First-principles data

* Y15WAu16 (100) surface (space group #225): DFT-r2SCAN surface energy 1.34 J m-2
* Sr3Mg4Ge4 (space group Immm): DFT-r2SCAN volume 24.2 Å³ per atom
* Y4Ni3Bi8 (space group P-4m2): r²SCAN+rVV10 magnetization M 0.00 Bohr magnetons per atom
* Pb8RhGe7F48 (space group P-1): PBE0 (remark: the magnetic order is undecided) largest local moment 0.62 μ_B, saturation magnetisation μ_0M_s 0.01 T
* Ir3Si4 (space group Pnma): DFT-r2SCAN volume 14.5 Å³ per atom
* LiTa3O8 (11-1) surface (space group #15): DFT-r2SCAN surface energy 1.18 J m-2
* Ge2Sb2S5 (space group #164): r²SCAN+D4 magnetization M 0.00 Bohr magnetons per atom
* ordered HgTe0.2Se0.8 (space group #160): r²SCAN+rVV10 formation enthalpy -0.21 eV/atom
* 1T-VTe2 (space group #164): vdW-DF-cx D_calc 7.03 g/cm^3, energy relative to the most stable decomposition products 25 meV atom⁻¹, D(E_F) 0.66 per eV per atom
* HfZr4O (010) surface (space group #15): DFT-r2SCAN surface energy 1.91 J m-2
* KLi2BN2 (213) surface (space group #139): DFT-r2SCAN surface energy 0.65 J m-2
* Sn2(BF4)F3 (space group #62): DFT-HSE06 calculated energy band gap 5.41 eV